With SevenNet-l3i5 (machine-learned potential), we obtain for intermetallic Ta$_2$W$_2$Mo [I4mm, No. 107] a single-crystal elastic constant C44 of 66.97 GPa, a VRH Poisson's ratio of 0.389, a longitudinal sound velocity v$_l$ (polycrystalline) of 4.573 km s⁻¹, a polycrystalline shear wave velocity of 1.948 km s⁻¹ and a Debye characteristic temperature from elastic data of 256.2 K.
Calculations on SrPd$_2$SiAs [I4mm, No. 107] with PET-OMAD-S (machine-learned potential) yield a single-crystal elastic constant C44 of 53.53 GPa, a VRH Poisson's ratio of 0.300, a longitudinal sound velocity v$_l$ (polycrystalline) of 4.655 km s⁻¹, a polycrystalline shear wave velocity of 2.488 km s⁻¹ and a Debye characteristic temperature from elastic data of 312.5 K.
With PET-OMat-S (machine-learned potential), we obtain for titanium copper gallium nitride (Ti$_4$CuGaN$_2$) [P$\bar{6}$m2, No. 187] a single-crystal elastic constant C44 of 72.05 GPa, a VRH Poisson's ratio of 0.265, a longitudinal sound velocity v$_l$ (polycrystalline) of 6.705 km s⁻¹, a polycrystalline shear wave velocity of 3.792 km s⁻¹ and a Debye characteristic temperature from elastic data of 535.6 K.
Calculations on Cd7Se6Te [R3m] with PBEsol yield a single-crystal elastic constant C44 of 12.96 GPa, a VRH Poisson's ratio of 0.365, a longitudinal sound velocity v$_l$ (polycrystalline) of 3.503 km s⁻¹, a polycrystalline shear wave velocity of 1.616 km s⁻¹ and a Debye characteristic temperature from elastic data of 176.5 K.
With HSE12s, we obtain for intermetallic ZrPdAuSn [F$\bar{4}$3m, No. 216] a single-crystal elastic constant C44 of 59.43 GPa and a VRH Poisson's ratio of 0.429.
Calculations on In$_2$S$_2$Se [I4$_1$md, No. 109] with PET-OMAD-S (machine-learned potential) yield a single-crystal elastic constant C44 of 12.16 GPa, a Γ-point frequency of the computational cell's topmost phonon branch of 336.2 cm^-1, a VRH Poisson's ratio of 0.253, a longitudinal sound velocity v$_l$ (polycrystalline) of 2.859 km s⁻¹, a polycrystalline shear wave velocity of 1.644 km s⁻¹ and a Debye characteristic temperature from elastic data of 174.0 K.
Calculations on MgTlO$_6$Br [P312, No. 149] with HSE06 yield a single-crystal elastic constant C44 of 28.24 GPa, a VRH Poisson's ratio of 0.340, a longitudinal sound velocity v$_l$ (polycrystalline) of 5.537 km s⁻¹, a polycrystalline shear wave velocity of 2.729 km s⁻¹ and a Debye characteristic temperature from elastic data of 406.0 K.
Calculations on InGeTe3 [R-3] with LDA yield a single-crystal elastic constant C44 of 9.16 GPa and a VRH Poisson's ratio of 0.275.